Calculated properties

formula & space group & method & total (electronic + ionic) dielectric constant \\
\hline
ordered NaBeAs0.75P0.25 & I4mm, No. 107 & PBEsol & 13 \\
NaLaHf2O6 & R3, No. 146 & PBEsol & 36 \\